Computed values

According to r²SCAN, a neutral missing F atom in RbLiSiF<sub>6</sub> [P312] (27 atoms per supercell) has a total spin magnetic moment of the cell of 1 Bohr magnetons and a largest on-site spin moment of 0.130 Bohr magnetons.